Calculated properties

According to r²SCAN+rVV10, arsenopyrite-type FeAsTe(001) surface (no spin) has an E_surf of 1.3 J/m^2. According to r²SCAN, Hf2Co [Fd-3m] has a total magnetic moment per atom of 0.0 Bohr magnetons per atom. At the Boltzmann equation in r²SCAN level, monoclinic Ag2 Al2 S3 Te1 [C2] shows a fraction of the phonon thermal conductivity carried by interband tunneling at room temperature (r2SCAN BTE) of 17.49 %, a lattice thermal conductivity anisotropy ratio κ_max/κ_min at room temperature (BTE, r2SCAN) of 1.13, a minimum principal component of κph(300 K) from the BTE at the r²SCAN level of 0.75 W m⁻¹ K⁻¹, a mean relative phonon linewidth at room temperature (BTE, r2SCAN) of 4.64 % and a r2SCAN BTE lattice thermal conductivity at room temperature, averaged over x, y and z of 0.78 W m⁻¹ K⁻¹. According to r²SCAN, D024 TiPt₃(0001) surface [P6₃/mmc] has an E_surf of 1.9 J/m^2. According to r²SCAN+rVV10, tetragonal Cd3 Mg2 Se5 [I4̄m2] has a calculated density of 4.73 g/cc, a formation energy with respect to competing phases of 12 meV atom⁻¹ and an E_coh of 3.13 eV atom⁻¹. According to the RPA on formation and cohesion (on r²SCAN's orbitals), tetragonal Be1 Cu3 [P4/mmm] has a compound formation energy from RPA total energies of -0.03 eV atom⁻¹ and an E_coh (RPA) of 3.27 eV atom⁻¹. According to r²SCAN, static, by perturbation theory, monoclinic In1 O8 Se2 V1 [Pm] has a maximum co-polarised NLO coefficient d in the static limit of 14.01 pm/V and a powder-averaged static SHG coefficient of 9.02 pm/V. According to Boltzmann equation in r²SCAN+rVV10, tetragonal Cd2 In1 Li1 Te4 [I4̄2m] has a fraction of the phonon thermal conductivity carried by interband tunneling at room temperature (r2SCAN BTE) of 1.81 %, a lattice thermal conductivity anisotropy ratio κ_max/κ_min at room temperature (BTE, r2SCAN) of 1.06, a minimum principal component of κph(300 K) from the BTE at the r²SCAN level of 3.45 W m⁻¹ K⁻¹, a mean relative phonon linewidth at room temperature (BTE, r2SCAN) of 1.90 % and a r2SCAN BTE lattice thermal conductivity at room temperature, averaged over x, y and z of 3.52 W m⁻¹ K⁻¹.